| formula | symmetry | theory | computed band gap Eg [eV] |
|---|---|---|---|
| BaLaMn2S5 | P4/mmm, tetragonal | vdW-DF-cx | 0.00 |
| SrPtCuGe2 | I-4m2 | PBEsol | 0.00 |
| Ba2Zn2PAsO | Cm, monoclinic | LDA | 0.71 |
| Sc2SbBi | R-3m, rhombohedral | HSE06 | 0.00 |